Q: What does r²SCAN give for Hf₃V₈Mo intermetallic (R3m, no. 160)?
A: The E_f is 0.0 eV/atom.

Q: What does r²SCAN give for LaMg₇Zn₅ intermetallic (Imm2, no. 44)?
A: The E_f is -0.2 eV/atom.

Task: estimate the r2SCAN+U result for the silver copper nickel oxide AgCu₃Ni₄O₁₂ (Im3̄, no. 204).
Answer: E_f -0.6 eV/atom

Task: estimate the r²SCAN result for GdNi₂ intermetallic (Fd3̄m, no. 227).
Answer: E_f -0.3 eV/atom